r²SCAN+rVV10 run on NbNi2S3 (P21/m) finished: ε″ (interband, 3 eV) = 11, ε″ (interband, 5 eV) = 4.0
DFT (r2SCAN) run on Ca2Rh5InAs2 (P4/mbm) finished: ε″ (interband, 3 eV) = 9.4, ε″ (interband, 5 eV) = 6.5
DFT (r2SCAN) run on Ni7Si8 (P2/m) finished: ε″ (interband, 0.5 eV) = 61, ε″ (interband, 0.75 eV) = 43, ε″ (interband, 1 eV) = 27, ε″ (interband, 1.25 eV) = 20, ε″ (interband, 1.5 eV) = 16, ε″ (interband, 2 eV) = 18
DFT (r2SCAN) run on LaAu5Zn (I-4m2) finished: ε″ (interband, 0.5 eV) = 98, ε″ (interband, 0.75 eV) = 50, ε″ (interband, 1 eV) = 38, ε″ (interband, 1.25 eV) = 25, ε″ (interband, 1.5 eV) = 22, ε″ (interband, 2 eV) = 18
DFT (r2SCAN) run on La5Al2 (Ibam) finished: ε″ (interband, 3 eV) = 10, ε″ (interband, 5 eV) = 5.4
DFT (r2SCAN) run on Sc4GaGeN2 (P-6m2) finished: ε″ (interband, 3 eV) = 9.4, ε″ (interband, 5 eV) = 8.7
DFT (r2SCAN) run on Fe6GaGe (P4/mmm) finished: ε″ (interband, 0.5 eV) = 43, ε″ (interband, 0.75 eV) = 26, ε″ (interband, 1 eV) = 23, ε″ (interband, 1.25 eV) = 19, ε″ (interband, 1.5 eV) = 16, ε″ (interband, 2 eV) = 17
DFT (r2SCAN) run on LiNi2Sn (Fm-3m) finished: ε″ (interband, 3 eV) = 9.2, ε″ (interband, 5 eV) = 5.4
DFT (r2SCAN) run on PaPuP2 (R-3m) finished: ε″ (interband, 0.5 eV) = 27, ε″ (interband, 0.75 eV) = 41, ε″ (interband, 1 eV) = 28, ε″ (interband, 1.25 eV) = 14, ε″ (interband, 1.5 eV) = 13, ε″ (interband, 2 eV) = 13
DFT (r2SCAN) run on MgPd6Pt (P4/mmm) finished: ε″ (interband, 0.5 eV) = 95, ε″ (interband, 0.75 eV) = 65, ε″ (interband, 1 eV) = 48, ε″ (interband, 1.25 eV) = 36, ε″ (interband, 1.5 eV) = 29, ε″ (interband, 2 eV) = 18
r²SCAN+rVV10 run on V2CSe2 (P-3m1) finished: ε″ (interband, 0.5 eV) = 41, ε″ (interband, 0.75 eV) = 23, ε″ (interband, 1 eV) = 22, ε″ (interband, 1.25 eV) = 15, ε″ (interband, 1.5 eV) = 13, ε″ (interband, 2 eV) = 16
DFT (r2SCAN) run on ZrVP (P4/nmm) finished: ε″ (interband, 0.5 eV) = 57, ε″ (interband, 0.75 eV) = 36, ε″ (interband, 1 eV) = 28, ε″ (interband, 1.25 eV) = 29, ε″ (interband, 1.5 eV) = 30, ε″ (interband, 2 eV) = 23
DFT (r2SCAN) run on Y5Cu2Sb (I4/mcm) finished: ε″ (interband, 3 eV) = 7.2, ε″ (interband, 5 eV) = 6.7
DFT (r2SCAN) run on CaSc4In5 (P4/mmm) finished: ε″ (interband, 0.5 eV) = 42, ε″ (interband, 0.75 eV) = 33, ε″ (interband, 1 eV) = 36, ε″ (interband, 1.25 eV) = 37, ε″ (interband, 1.5 eV) = 28, ε″ (interband, 2 eV) = 20
DFT (r2SCAN) run on CaCuAlGe2 (I-4m2) finished: ε″ (interband, 0.5 eV) = 23, ε″ (interband, 0.75 eV) = 14, ε″ (interband, 1 eV) = 16, ε″ (interband, 1.25 eV) = 13, ε″ (interband, 1.5 eV) = 14, ε″ (interband, 2 eV) = 21
DFT (r2SCAN) run on FeCo6Ga (P-6m2) finished: ε″ (interband, 0.5 eV) = 132, ε″ (interband, 0.75 eV) = 68, ε″ (interband, 1 eV) = 42, ε″ (interband, 1.25 eV) = 29, ε″ (interband, 1.5 eV) = 27, ε″ (interband, 2 eV) = 25
DFT (r2SCAN) run on ordered Mg1.5Zn1.5Ga4 (Immm) finished: ε″ (interband, 0.5 eV) = 125, ε″ (interband, 0.75 eV) = 80, ε″ (interband, 1 eV) = 64, ε″ (interband, 1.25 eV) = 52, ε″ (interband, 1.5 eV) = 49, ε″ (interband, 2 eV) = 38
DFT (r2SCAN) run on CuIn (P6/mmm) finished: ε″ (interband, 0.5 eV) = 45, ε″ (interband, 0.75 eV) = 35, ε″ (interband, 1 eV) = 57, ε″ (interband, 1.25 eV) = 36, ε″ (interband, 1.5 eV) = 29, ε″ (interband, 2 eV) = 23
r²SCAN+rVV10 run on Sn4Sb3 (R-3m) finished: ε″ (interband, 0.5 eV) = 42, ε″ (interband, 0.75 eV) = 88, ε″ (interband, 1 eV) = 154, ε″ (interband, 1.25 eV) = 92, ε″ (interband, 1.5 eV) = 55, ε″ (interband, 2 eV) = 28
DFT (r2SCAN) run on HfGe2 (Fddd) finished: ε″ (interband, 3 eV) = 20, ε″ (interband, 5 eV) = 12
DFT (r2SCAN) run on Y2PtGe (P21/m) finished: ε″ (interband, 0.5 eV) = 28, ε″ (interband, 0.75 eV) = 20, ε″ (interband, 1 eV) = 29, ε″ (interband, 1.25 eV) = 31, ε″ (interband, 1.5 eV) = 27, ε″ (interband, 2 eV) = 19
DFT (r2SCAN) run on SrMoMnP2 (I-4m2) finished: ε″ (interband, 3 eV) = 8.8, ε″ (interband, 5 eV) = 7.4
DFT (r2SCAN) run on SrLaGe3 (Cmcm) finished: ε″ (interband, 0.5 eV) = 43, ε″ (interband, 0.75 eV) = 35, ε″ (interband, 1 eV) = 35, ε″ (interband, 1.25 eV) = 31, ε″ (interband, 1.5 eV) = 22, ε″ (interband, 2 eV) = 11
DFT (r2SCAN) run on SrGaZr2N4 (Cmcm) finished: ε″ (interband, 0.5 eV) = 4.6, ε″ (interband, 0.75 eV) = 2.3, ε″ (interband, 1 eV) = 1.5, ε″ (interband, 1.25 eV) = 1.0, ε″ (interband, 1.5 eV) = 0.84, ε″ (interband, 2 eV) = 2.4
DFT (r2SCAN) run on LaPdGeSi (Cmcm) finished: ε″ (interband, 3 eV) = 12, ε″ (interband, 5 eV) = 7.5
DFT (r2SCAN) run on ScMgCu2 (Fm-3m) finished: ε″ (interband, 0.5 eV) = 108, ε″ (interband, 0.75 eV) = 40, ε″ (interband, 1 eV) = 17, ε″ (interband, 1.25 eV) = 10, ε″ (interband, 1.5 eV) = 8.0, ε″ (interband, 2 eV) = 4.8
DFT (r2SCAN) run on Ba2AgSn6 (P-3m1) finished: ε″ (interband, 3 eV) = 14, ε″ (interband, 5 eV) = 5.2
DFT (r2SCAN) run on PtCu6Au5 (Immm) finished: ε″ (interband, 0.5 eV) = 36, ε″ (interband, 0.75 eV) = 41, ε″ (interband, 1 eV) = 33, ε″ (interband, 1.25 eV) = 21, ε″ (interband, 1.5 eV) = 14, ε″ (interband, 2 eV) = 12
DFT (r2SCAN) run on ScFe6Ga6 (Immm) finished: ε″ (interband, 0.5 eV) = 80, ε″ (interband, 0.75 eV) = 43, ε″ (interband, 1 eV) = 36, ε″ (interband, 1.25 eV) = 29, ε″ (interband, 1.5 eV) = 26, ε″ (interband, 2 eV) = 21
DFT (r2SCAN) run on Y2Pt5Zn5 (Pmmm) finished: ε″ (interband, 3 eV) = 8.2, ε″ (interband, 5 eV) = 6.9
DFT (r2SCAN) run on Pt2Ag2Au3 (C2/m) finished: ε″ (interband, 0.5 eV) = 70, ε″ (interband, 0.75 eV) = 37, ε″ (interband, 1 eV) = 28, ε″ (interband, 1.25 eV) = 24, ε″ (interband, 1.5 eV) = 23, ε″ (interband, 2 eV) = 18
DFT (r2SCAN) run on TaCu4Zn5 (P4/mmm) finished: ε″ (interband, 0.5 eV) = 120, ε″ (interband, 0.75 eV) = 62, ε″ (interband, 1 eV) = 33, ε″ (interband, 1.25 eV) = 21, ε″ (interband, 1.5 eV) = 12, ε″ (interband, 2 eV) = 8.1